Within PBEsol on r²SCAN+rVV10 geometries, a free-standing (100) film of 8 cation layers cut from tetragonal (P42/nmc) Hf0.5Zr0.5O2 (indexed on a 3.6 × 3.6 × 5.2 Å cell, Hf and Zr in alternate planes, at -3% biaxial strain, bare) (remark: not checked against measurements; the film left that phase as it relaxed, and what it became depends on the search) is found to have a surface excess energy per unit area, averaged over both sides and referenced to the equally strained crystal of 1.314 J/m^2, an energy difference ΔE relative to the undeformed monoclinic (P21/c) bulk crystal of 487.5 meV per cation and a magnitude of the vacuum potential step across the slab of 0.17 eV.